clean Cu(111), (1-ethyl-1,4-cyclohexadiene)(ethylbenzene)ruthenium adsorbed on a full inhibitor layer of 3-hexyne (bound by hexyne → C6H9* + ½ H2; 2.7 per nm²), less one molecule per cell,, 1.48 nm² cell / optB88-vdW//r2SCAN+rVV10 (remark: not checked against measurements) / adsorption energy of the intact molecule, negative when bound: -1.27 eV
amorphous SiO2 with 4.1 OH per nm², reaction O-[C3H9Si]* + Cu(dmap)2 → O-Cu(dmap)* + [C3H9Si]dmap (Cu(dmap)2 = bis(1-dimethylamino-2-propoxo)copper) at a full inhibitor layer of (dimethylamino)trimethylsilane (bound by SiMe3(NMe2) + H* → SiC3H9* + C2H7N; 2.8 per nm²), 1.45 nm² cell / r2SCAN+rVV10 (remark: not checked against measurements; an unconfirmed saddle; one patch of a glass that a learned potential made; the slab has a lower form) / ΔE‡ relative to the separated reactants: 1.67 eV
amorphous HfO2 with 6.7 OH per nm², reaction HfCl4 → HfCl3* + Cl* at a full inhibitor layer of butyltrihydroxysilane (bound by Si(nBu)(OH)3 + OH* → SiC4H11O3* + H2O; 4.2 per nm²), less one molecule per cell,, 1.19 nm² cell / rev-vdW-DF2//r2SCAN+rVV10 (remark: not checked against measurements; one patch of a glass that a learned potential made; other bonds change too; the inhibitors move aside, over an unknown barrier; the reference layer relaxed to a lower form) / ΔE_rxn (separated reactants → adsorbed products): -1.30 eV
bare (100) face of TiN, reaction [CH3O3S]* + Ru(tmm)(CO)3 → [CH3O3S]Ru(tmm)(CO)2* + CO (Ru(tmm)(CO)3 = tricarbonyl(trimethylenemethane)ruthenium) at a full inhibitor layer of methanesulfonic acid (bound by MeSO3H → CH3SO3* + ½ H2; 5.6 per nm²), less one molecule per cell,, 1.78 nm² cell / rev-vdW-DF2//r2SCAN+rVV10 (remark: not checked against measurements; its electronic state is in doubt) / ΔE_rxn (separated reactants → adsorbed products): 0.34 eV
clean Ru(0001), reaction C12H28NSi* → CH2* + C11H26NSi* at a full inhibitor layer of (dimethylamino)dimethyl(octyl)silane (bound by SiMe2(nOct)(NMe2) → SiC12H28N* + ½ H2; 1.9 per nm²), 1.57 nm² cell / r2SCAN+rVV10 (remark: this method missed its lab check on layers' densities and losses; some of the layer's molecules broke further as it was packed; the reference surface relaxed to a lower form) / energy barrier: 0.30 eV
amorphous Si3N4 with 4.3 NH2 and 4.3 NH per nm², reaction [C6H5O]* + HfCl4 → Cl* + [C6H5O]HfCl3 at a full inhibitor layer of phenol (bound by phenol → C6H5O* + H*; 1.7 per nm²), less one molecule per cell,, 1.16 nm² cell / optB88-vdW//r2SCAN+rVV10 (remark: not checked against measurements; its edge-sharing tetrahedra may be unusually reactive; one patch of a glass that a learned potential made; the slab has a lower form) / ΔE_rxn (separated reactants → adsorbed products): -1.05 eV / energy of the separated products relative to the separated reactants: 0.29 eV
clean W(110), bis(ethylcyclopentadienyl)ruthenium adsorbed on a full inhibitor layer of aniline (bound by aniline → C6H6N* + ½ H2; 2.7 per nm²), less one molecule per cell,, 1.48 nm² cell / r2SCAN+rVV10 (remark: not checked against measurements) / adsorption energy of the intact molecule, negative when bound: -1.11 eV
amorphous Al2O3 surface bearing 7.2 OH groups per nm², MoO2Cl2 adsorbed on a full inhibitor layer of pinacolborane (bound by HBpin + H* → BC6H12O2* + H2; 2.7 per nm²), less one molecule per cell,, 1.11 nm² cell / transition-state theory on r2SCAN+rVV10 (remark: not checked against measurements; one patch of a glass that a learned potential made; the slab has a lower form; with estimated vibrations) / Arrhenius parameter Ea of molecular desorption at 400 °C: 1.46 eV / log10(A_des / s⁻¹) for molecular desorption at 400 °C: 18.4 / log10 of the molecular desorption rate constant in s⁻¹ at 250 °C: 4.2 / log10 of the molecular desorption rate constant in s⁻¹ at 400 °C: 7.4 / log10 of the molecular desorption rate constant in s⁻¹ at 550 °C: 9.4